First-principles data

When ordered HfSe$_{0.25}$S$_{0.25}$Te$_{1.5}$ (P3m1) is calculated with DFT (PBEsol) (remark: doubtful: it includes the strain energy of another functional's geometry), the Hf$_{2}$SeTe$_{3}$–Hf$_{2}$STe$_{3}$ mixing energy (P$\bar{3}$m1 endmembers as reference) is -0.707 meV per atom.